compound	system	method	remark	thermochemical onset at 0 K [eV]
gas-phase dissociative electron attachment e⁻ + GaMe2(vinyl) → GaMe2 + C2H3⁻	-	PBE0-D3(BJ)//ωB97X-D3(BJ)	not checked against measurements	2.97
gas-phase dissociative electron attachment e⁻ + Te(OEt)2 → Te(OEt) + OEt⁻	-	PBE0-D3(BJ)//ωB97X-D3(BJ)	not checked against measurements	0.74
electron-impact dissociative attachment of TaO(OH)<sub>2</sub> gas forming Ta(OH)<sub>2</sub> and O⁻	-	CCSD(T)//ωB97X-D3(BJ)	not checked against measurements; a ground state's spin is unsure	6.43
gas-phase dissociative electron attachment e⁻ + SiPh(OMe) → Si(OMe)⁻ + Ph	-	PBE0-D3(BJ)//ωB97X-D3(BJ)	not checked against measurements	3.01
the gas-phase dissociative ionization e⁻ + ZrCl4(NMe3) → ZrCl3(NMe3) + Cl⁺ + 2 e⁻	-	ωB97M-V//ωB97X-D3(BJ)	not checked against measurements	17.64
ionizing electron–C<sub>3</sub>F<sub>3</sub> collision producing CF<sub>2</sub> + C<sub>2</sub>F⁺ + 2e in the gas phase	parent molecule: trifluoropropargyl radical	r2SCAN-D4//ωB97X-D3(BJ)	not checked against measurements	15.43
gas-phase dissociative electron attachment e⁻ + SiCl(NMe2)2 → SiCl(NMe2)⁻ + NMe2	-	PBE0-D3(BJ)//ωB97X-D3(BJ)	not checked against measurements	1.65
gas-phase ion-pair formation e⁻ + As(tBu)Cl2 → AsCl2⁻ + tBu⁺ + e⁻	-	B2GP-PLYP-D3(BJ)//ωB97X-D3(BJ)	not checked against measurements; a ground state's spin is unsure	7.50
the gas-phase ion-pair formation e⁻ + Cu(vtms) → Cu⁻ + SiMe3(vinyl)⁺ + e⁻	vtms: vinyltrimethylsilane	CCSD(T)//ωB97X-D3(BJ)	not checked against measurements	8.61
the gas-phase dissociative ionization e⁻ + C6F5 → C6F4 (SMILES Fc1c#cc(F)c(F)c1F) + F⁺ + 2 e⁻	parent molecule: pentafluorophenyl radical	B2GP-PLYP-D3(BJ)//ωB97X-D3(BJ)	not checked against measurements	21.08
reaction TiF<sub>2</sub>Cl<sub>2</sub>(g) + e⁻ → TiF<sub>2</sub>Cl⁻(g) + Cl(g)	-	ωB97M-V//ωB97X-D3(BJ)	not checked against measurements; a ground state's spin is unsure	2.31
the gas-phase dissociative ionization e⁻ + VO(OMe) → V(OMe)⁺ + O + 2 e⁻	-	PBE0-D3(BJ)//ωB97X-D3(BJ)	not checked against measurements	12.67